First-principles data

| formula | system | method | remark | maximum zone-center phonon frequency (no LO-TO splitting) [1/cm] |
|---|---|---|---|---|
| B2 ruthenium aluminide | -4.5% [111] uniaxial strain | HSE06 | without LO-TO splitting | 392 |